Computed values

| Crystal | Space group | Case | Theory | Calculated band gap energy Eg of the photodiode material [eV] |
|---|---|---|---|---|
| zincblende cadmium(II) selenide | F-43m | wavelength: 630, thickness: 500, diameter: 5, bias: 0, gap: G0W0, bands: semilocal | G0W0@r²SCAN, with r²SCAN's spin-orbit correction | 1.53 |
| MgGa2Te4 | Pc | wavelength: 430, thickness: 400, diameter: 20, bias: 0.8, gap: HSE06, bands: semilocal | HSE06, with r²SCAN's spin-orbit correction | 1.83 |
| TlSbSeS | P-1 | - | HSE06, with r²SCAN's spin-orbit correction | 1.18 |
| La2ZnSnO6 | P21/c | wavelength: 193, thickness: 2000, diameter: 50, bias: 3, gap: HSE06, bands: semilocal | HSE06, with r²SCAN's spin-orbit correction | 4.75 |
| orthorhombic BiSbSe3 | - | - | HSE06, with r²SCAN's spin-orbit correction | 1.00 |
| HfS3 (hafnium trisulphide) | P21/m | - | HSE06, with r²SCAN's spin-orbit correction | 1.96 |
| ZnGa2SiAs4 | I-42m | - | HSE06, with r²SCAN's spin-orbit correction | 1.61 |
| wurtzite cadmium(II) sulfide | - | - | HSE06, with r²SCAN's spin-orbit correction | 2.27 |
| Rb5TaTl2As4 | Pnma | - | HSE06, with r²SCAN's spin-orbit correction | 2.00 |
| CsZnInAs2 | Pnma | wavelength: 940, thickness: 600, diameter: 5, bias: 1.2, gap: HSE06, bands: hse06 | HSE06, with r²SCAN's spin-orbit correction | 0.72 |
| Sr3W2O9 | C2/c | - | HSE06, with r²SCAN's spin-orbit correction | 4.25 |
| ordered InAs0.6P0.4 | R3m | wavelength: 850, thickness: 1500, diameter: 30, bias: 3, gap: HSE06, bands: hse06 | HSE06, with r²SCAN's spin-orbit correction | 0.64 |
| BaGa2O4 | P63 | - | HSE06, with r²SCAN's spin-orbit correction | 4.83 |
| CuBSe2 | Pna21 | wavelength: 355, thickness: 2000, diameter: 80, bias: 5, gap: HSE06, bands: semilocal | HSE06, with r²SCAN's spin-orbit correction | 2.57 |
| zincblende gallium(III) arsenide | - | wavelength: 850, thickness: 600, diameter: 5, bias: 1.2, gap: HSE06, bands: hse06 | HSE06, with r²SCAN's spin-orbit correction | 1.25 |
| ScInTe3 | Cmc21 | - | HSE06, with r²SCAN's spin-orbit correction | 0.90 |